{"formula": "Hg₂AgBS₄", "sg": "Pmn2₁", "case": "Se on the S site (Se_S) (site 3 of 3), on 1 of 16 sublattice sites", "xc": "PET-OMAD-S+D3(BJ) (machine-learned potential)", "substitution energy [eV]": 0.44}
{"formula": "BiKSeTe", "sg": "R3m", "case": "P on the Se site (P_Se), on 1 of 7 sublattice sites", "xc": "DFT (PBEsol)", "substitution energy [eV]": 2.24}
{"formula": "ScInAl2N4", "sg": "Pmm2", "case": "Cd substituting for Al (site 1 of 2), 1 in 8", "xc": "DFT (PBEsol)", "substitution energy [eV]": 5.07}
{"formula": "Ni₂As", "sg": "Fm-3m", "case": "Fe on the Ni site (Fe_Ni), on 1 of 16 sublattice sites", "xc": "r²SCAN+rVV10", "substitution energy [eV]": 0.38}
{"formula": "Mg₂Ca₆Sr", "sg": "P4/mmm", "case": "La on the Ca site (La_Ca) (site 2 of 3), on 1 of 24 sublattice sites", "xc": "HSE06 hybrid DFT", "substitution energy [eV]": 0.22}
{"formula": "Sc₄NS", "sg": "C2/m", "case": "B on the N site (B_N), on 1 of 6 sublattice sites", "xc": "PET-OMat-S (machine-learned potential)", "substitution energy [eV]": 3.03}
{"formula": "SnZn₂Ru₄Ge", "sg": "P4/mmm", "case": "Pb on the Sn site (Pb_Sn), on 1 of 4 sublattice sites", "xc": "DFT (PBEsol)", "substitution energy [eV]": 1.59}
{"formula": "Ni₃Mg₂As", "sg": "R-3m", "case": "Cu on the Ni site (Cu_Ni), on 1 of 12 sublattice sites", "xc": "DFT (PBEsol)", "substitution energy [eV]": 0.51}